First-principles data

compound, symmetry, method, remark, E_f [eV/atom]
L12 Ir3Ti, Pm-3m, PBEsol, -, -0.73
ScNa2CsCl6, R3, PET-OMAD-S (machine-learned potential), -, -2.02
AgMg2AlO4, I-42m, rVV10, doubtful: it includes the strain energy of another functional's geometry, -2.46
InB3N4, P-43m, PET-OMAD-S (machine-learned potential), -, -0.34
In2MnS2Se2, P1, r2SCAN, -, -0.83
Co2MnIn, Fm-3m, RPA@PBEsol, doubtful: it includes the strain energy of another functional's geometry, 0.02
Ti4AuSiN2, P-6m2, r2SCAN, -, -1.27
IrTaGe, P-6m2, MACE-MPA-0 (machine-learned potential), -, -0.48
Y4PNS2, P2/m, r2SCAN, -, -2.09
Zn6S5Se, P31m, rev-vdW-DF2, -, -0.88
SnCdTe2, R-3m, PBEsol, -, -0.29
AlIn4As5, Imm2, PET-MAD-S 1.6 (machine-learned potential), -, -0.42
MoCr3W2, Amm2, r2SCAN+rVV10, -, 0.20
Cu3GaLa2O6, C2/m, MACE-MPA-0+D3(BJ) (machine-learned potential), -, -2.02
AgLaRu2Ge2, P4mm, rMS-RPBEl, -, -0.47
HgCd3S3Se, R3m, PBEsol, -, -0.51
Ca2LaTaSe6, R-3, PET-OMat-S (machine-learned potential), -, -1.43
Pb2CGe, R3m, LAK, doubtful: it includes the strain energy of another functional's geometry, 1.01
AlCd2AgO4, I-42m, rSCAN, doubtful: it includes the strain energy of another functional's geometry, -1.66
Cr2Se3S, Cm, rVV10, doubtful, -0.48
GaLa3C, Pm-3m, PBEsol, -, -0.23
ZnMgGeS4, I-4, PBEsol, -, -0.78
Pt2Tl4S2TeSe, Cm, LDA, doubtful: it includes the strain energy of another functional's geometry, -0.30
Be2CdZn2Te5, I-4m2, PET-MAD-S 1.6 (machine-learned potential), -, -0.51
Cs5HBr4, I4/m, PET-MAD-S 1.6 (machine-learned potential), -, -1.74
CdCu2SiSeSTe2, P1, HSE06, -, -0.43
WZrO4, Pc, HSE06, doubtful: it includes the strain energy of another functional's geometry, -2.50
Ru5NiCo2, I4/mmm, PBEsol, -, 0.17
InPdTiZr, P4mm, MACE-MPA-0 (machine-learned potential), -, -0.40
Al3PdMg3Ge2, P-62m, PET-MAD-S 1.6 (machine-learned potential), -, -0.37
Nb3CN2, P-62m, r2SCAN+D3(BJ)-ATM, -, -1.04
GaZn2Hf3, P-3m1, PET-OMat-S (machine-learned potential), -, -0.24